When InGaNAs in P3m1 is calculated with RPBE+D3 (remark: doubtful: it includes the strain energy of another functional's geometry), the E_f is 0.0 eV per atom. We ran MACE-MPA-0 (machine-learned potential) on TaNbAsP in Imm2 and found that its E_f is -0.8 eV per atom. When MgOsO3 in R-3c is calculated with MACE-MPA-0 (machine-learned potential), the E_f is -1.6 eV per atom. We ran DFT-r2SCAN on Sn2GeSe6 in P-31m (remark: doubtful: it includes the strain energy of another functional's geometry) and found that its E_f is -0.3 eV per atom.